Q: What does M06-SX give for CsRb3RhO4 in Cm (remark: doubtful: it includes the strain energy of another functional's geometry)?
A: The alloy formation enthalpy from the C2/m parent compounds Cs4RhO4 and Rb4RhO4 is 7.016 meV/atom.

Task: estimate the SCAN result for RhRb2Cs2O4 in Cm, #8 (remark: doubtful: it includes the strain energy of another functional's geometry).
Answer: alloy formation enthalpy from the C2/m parent compounds Cs4RhO4 and Rb4RhO4 8.475 meV/atom